DFT results

Task: estimate the DFT (PBEsol) result for Y substituting for K in CuKH3 (I4/mcm) (site fraction 1/8).
Answer: ΔE_sub -2.5 eV

Task: estimate the WC result for Co substituting for Pd in PdTe2 (Pa-3) (site fraction 1/8) (remark: doubtful: it includes the strain energy of another functional's geometry).
Answer: ΔE_sub 0.7 eV

Task: estimate the DFT (PBEsol) result for Sn substituting for Ga (site 2 of 3) in Al4Ga3As7 (Cm) (site fraction 1/9) (remark: doubtful: it includes the strain energy of another functional's geometry).
Answer: ΔE_sub 1.2 eV

Task: estimate the r2SCAN meta-GGA result for As substituting for Se (3-fold site) in orthorhombic Sb2Se3 (Pnma) (site fraction 1/24) (remark: doubtful: it includes the strain energy of another functional's geometry).
Answer: ΔE_sub 1.4 eV

Task: estimate the DFT-LDA result for Br substituting for S (next to 3 Ge and 3 Sc) in Sc2Ge2S5 (P-3m1) (site fraction 1/20) (remark: doubtful: it includes the strain energy of another functional's geometry).
Answer: ΔE_sub 1.1 eV

Task: estimate the DFT (PBE) result for Ga substituting for In (site 2 of 4) in In7As4Sb3 (P1) (site fraction 1/14).
Answer: ΔE_sub 0.0 eV

Task: estimate the PET-MAD-S 1.6 (machine-learned potential) result for N substituting for C (site 3 of 5) in ordered Sn0.2Si0.8C (R3m) (site fraction 1/20).
Answer: ΔE_sub -0.6 eV

Q: What does MACE-MPA-0 (machine-learned potential) give for substitutional Ag in Pd (Fm-3m) (site fraction 1/27)?
A: The ΔE_sub is 0.0 eV.

Task: estimate the r2SCAN meta-GGA result for O substituting for N (next to 6 Zr) in Zr4Hf3N7 (P-1) (site fraction 1/14).
Answer: ΔE_sub -1.4 eV

Task: estimate the DFT-LDA result for Co substituting for Ni (16-fold site) in ZrNi5 (F-43m) (1 in 20).
Answer: ΔE_sub 0.5 eV

Q: What does MACE-MPA-0+D3(BJ) (machine-learned potential) give for Al substituting for Sn in zinc-blende SnC (site fraction 1/16)?
A: The ΔE_sub is -1.2 eV.

Q: What does r2SCAN meta-GGA give for Ti substituting for Hf in ordered Hf0.25Zr0.75C (Cmmm) (1-in-4 doping, with -2.4% equibiaxial strain parallel to (110))?
A: The ΔE_sub is 0.4 eV.

Q: What does r2SCAN meta-GGA give for Ru substituting for Ti in Ti2ZrHf3N6 (P-1) (site fraction 1/4)?
A: The ΔE_sub is 4.6 eV.

Task: estimate the DFT (PBEsol) result for Al substituting for Si (site 1 of 2) in ordered Si0.75Ge0.25O2 (C2) (site fraction 1/12).
Answer: ΔE_sub 2.8 eV

Task: estimate the DFT-LDA result for Ge substituting for Ga (site 2 of 3) in Ga6AsN5 (P31m) (site fraction 1/18) (remark: doubtful: it includes the strain energy of another functional's geometry).
Answer: ΔE_sub 1.8 eV

Task: estimate the SevenNet-0 (machine-learned potential) result for Ti substituting for Mo in MoLiC2 (R-3m) (site fraction 1/7).
Answer: ΔE_sub -1.2 eV